DFT results

Formula & Symmetry & Functional & Result \\
\hline
Rb₄NpI₇ & C2/m, no. 12 & r2SCAN+U & magnitude of ms(Np) with SOC 3.73 Bohr magnetons; net μ_spin (SOC) 3.89 μB per formula unit \\
CaNpF₆ & Fm-3m, no. 225 & DFT-r2SCAN & magnitude of ms(Np) with SOC 2.45 Bohr magnetons; net μ_spin (SOC) 2.88 μB per formula unit \\
La3Ni2Pt7 & R-3m & DFT-r2SCAN & magnitude of ms(Ni) with SOC 0.57 Bohr magnetons; net μ_spin (SOC) 1.26 μB per formula unit \\
RaAm₂Si₂S₈ & Cc, no. 9 & r2SCAN+rVV10 & magnitude of ms(Am) with SOC 5.66 Bohr magnetons; net μ_spin (SOC) 11.68 μB per formula unit \\
Fe₂Ti₃Sn(PO₄)₆ & P1, no. 1 & r2SCAN+U & magnitude of ms(Fe) with SOC 3.51 Bohr magnetons; net μ_spin (SOC) 6.00 μB per formula unit \\
InHfF6 & Fm-3m & DFT-r2SCAN & magnitude of ms(In) with SOC 0.24 Bohr magnetons \\
NiIrGa & P3m1, no. 156 & DFT-r2SCAN & magnitude of ms(Ir) with SOC 0.15 Bohr magnetons; net μ_spin (SOC) 0.48 μB per formula unit \\
Fr₂NaEuF₆ & Fm-3m, no. 225 & DFT-r2SCAN & magnitude of ms(Eu) with SOC 5.85 Bohr magnetons; net μ_spin (SOC) 5.97 μB per formula unit \\